Calculated properties

r2SCAN+U predicts that Y2NiRuO6 in P21/c, No. 14 (at 300 K) has a phonon frequency at 50% of cumulative κ_lat (grain size 100 nm) of 84 cm^-1 and a phonon frequency at 90% of cumulative κ_lat (grain size 100 nm) of 253 cm^-1.
r²SCAN gives orthorhombic calcium hafnate (at 600 K) a phonon frequency at 50% of cumulative κ_lat (grain size 100 nm) of 75 cm^-1 and a phonon frequency at 90% of cumulative κ_lat (grain size 100 nm) of 362 cm^-1.
r2SCAN+rVV10 predicts that PtSnSe4 in C2/m, No. 12 (at 300 K) has a phonon frequency at 50% of cumulative κ_lat (grain size 100 nm) of 68 cm^-1 and a phonon frequency at 90% of cumulative κ_lat (grain size 100 nm) of 119 cm^-1.
r2SCAN+rVV10 gives Nd3Au3Sb4 in I-43d, No. 220 (at 600 K) a phonon frequency at 50% of cumulative κ_lat (grain size 100 nm) of 33 cm^-1 and a phonon frequency at 90% of cumulative κ_lat (grain size 100 nm) of 73 cm^-1.
r²SCAN gives Zn2AlCr3S8 in R-3m (at 600 K) a phonon frequency at 50% of cumulative κ_lat (grain size 100 nm) of 81 cm^-1 and a phonon frequency at 90% of cumulative κ_lat (grain size 100 nm) of 186 cm^-1.
r2SCAN+rVV10 predicts that Al2Se2S in I41md, No. 109 (at 600 K) has a phonon frequency at 50% of cumulative κ_lat (grain size 100 nm) of 41 cm^-1 and a phonon frequency at 90% of cumulative κ_lat (grain size 100 nm) of 168 cm^-1.
r2SCAN+rVV10 predicts that Cd2Sn2As3P in C2 (at 600 K) has a phonon frequency at 50% of cumulative κ_lat (grain size 100 nm) of 39 cm^-1 and a phonon frequency at 90% of cumulative κ_lat (grain size 100 nm) of 104 cm^-1.
r2SCAN+rVV10 gives Sr3Te2Se in P-3m1, No. 164 (at 600 K) a phonon frequency at 50% of cumulative κ_lat (grain size 100 nm) of 62 cm^-1 and a phonon frequency at 90% of cumulative κ_lat (grain size 100 nm) of 107 cm^-1.
r2SCAN+rVV10 predicts that MnZrSe3 in P21/m, No. 11 (at 600 K) has a phonon frequency at 50% of cumulative κ_lat (grain size 100 nm) of 47 cm^-1 and a phonon frequency at 90% of cumulative κ_lat (grain size 100 nm) of 143 cm^-1.
r²SCAN gives CaMg5S6 in C2/m (at 600 K) a phonon frequency at 50% of cumulative κ_lat (grain size 100 nm) of 108 cm^-1 and a phonon frequency at 90% of cumulative κ_lat (grain size 100 nm) of 252 cm^-1.
r²SCAN predicts that RhSbSe in P213, No. 198 (at 600 K) has a phonon frequency at 50% of cumulative κ_lat (grain size 100 nm) of 78 cm^-1 and a phonon frequency at 90% of cumulative κ_lat (grain size 100 nm) of 168 cm^-1.
r²SCAN predicts that Th2N2Se in P-3m1, No. 164 (at 600 K) has a phonon frequency at 50% of cumulative κ_lat (grain size 100 nm) of 81 cm^-1 and a phonon frequency at 90% of cumulative κ_lat (grain size 100 nm) of 150 cm^-1.
r²SCAN predicts that Sr3Mg2Cu2P4 in P-3m1, No. 164 (at 600 K) has a phonon frequency at 50% of cumulative κ_lat (grain size 100 nm) of 78 cm^-1 and a phonon frequency at 90% of cumulative κ_lat (grain size 100 nm) of 199 cm^-1.
r²SCAN gives aluminum titanate (Al2TiO5) in Cmc21, No. 36 (at 300 K) a phonon frequency at 50% of cumulative κ_lat (grain size 100 nm) of 124 cm^-1 and a phonon frequency at 90% of cumulative κ_lat (grain size 100 nm) of 423 cm^-1.
r²SCAN predicts that Hf2ZrNi4Bi4 in I-42m, No. 121 (at 600 K) has a phonon frequency at 50% of cumulative κ_lat (grain size 100 nm) of 50 cm^-1 and a phonon frequency at 90% of cumulative κ_lat (grain size 100 nm) of 112 cm^-1.
r2SCAN+rVV10 gives Rb2PtAs2 in Cmcm, No. 63 (at 300 K) a phonon frequency at 50% of cumulative κ_lat (grain size 100 nm) of 29 cm^-1 and a phonon frequency at 90% of cumulative κ_lat (grain size 100 nm) of 83 cm^-1.
r²SCAN predicts that marcasite-type iron diphosphide (at 600 K) has a phonon frequency at 50% of cumulative κ_lat (grain size 100 nm) of 224 cm^-1 and a phonon frequency at 90% of cumulative κ_lat (grain size 100 nm) of 345 cm^-1.
r2SCAN+rVV10 predicts that TaOI2 in C2/m, No. 12 (at 300 K) has a phonon frequency at 50% of cumulative κ_lat (grain size 100 nm) of 79 cm^-1 and a phonon frequency at 90% of cumulative κ_lat (grain size 100 nm) of 238 cm^-1.
r²SCAN predicts that Ti2Ni2SnSb in I-42d (at 600 K) has a phonon frequency at 50% of cumulative κ_lat (grain size 100 nm) of 79 cm^-1 and a phonon frequency at 90% of cumulative κ_lat (grain size 100 nm) of 191 cm^-1.
r²SCAN predicts that zirconia (ZrO2) in Pnma, No. 62 (at 600 K) has a phonon frequency at 50% of cumulative κ_lat (grain size 100 nm) of 115 cm^-1 and a phonon frequency at 90% of cumulative κ_lat (grain size 100 nm) of 379 cm^-1.
r²SCAN predicts that HgGa4As4S in R3m (at 300 K) has a phonon frequency at 50% of cumulative κ_lat (grain size 100 nm) of 81 cm^-1 and a phonon frequency at 90% of cumulative κ_lat (grain size 100 nm) of 152 cm^-1.
r2SCAN+U gives Rb2MnU3O11 in R-3c, No. 167 (at 600 K) a phonon frequency at 50% of cumulative κ_lat (grain size 100 nm) of 53 cm^-1 and a phonon frequency at 90% of cumulative κ_lat (grain size 100 nm) of 661 cm^-1.
r²SCAN predicts that columbite-type zinc metavanadate (at 600 K) has a phonon frequency at 50% of cumulative κ_lat (grain size 100 nm) of 81 cm^-1 and a phonon frequency at 90% of cumulative κ_lat (grain size 100 nm) of 418 cm^-1.
r²SCAN predicts that AgAuF6 in P312, No. 149 (at 300 K) has a phonon frequency at 50% of cumulative κ_lat (grain size 100 nm) of 41 cm^-1 and a phonon frequency at 90% of cumulative κ_lat (grain size 100 nm) of 150 cm^-1.